Computed values

We ran r²SCAN-D4/SMD//B3LYP-D4 with no outer waters on the ligand-exchange equilibrium [Ta(O$_2$)$_2$(OH)$_2$(H$_2$O)]⁻ + H$_2$O$_2$ ⇌ [Ta(O$_2$)$_3$(H$_2$O)$_2$]⁻ + H$_2$O in water (ligand, in any protonation state: peroxide) (remark: not checked against measurements, and ωB97M-V/SMD's mean absolute error on binding constants is 8.1 log units) and found that its log K at 25 °C is -0.2.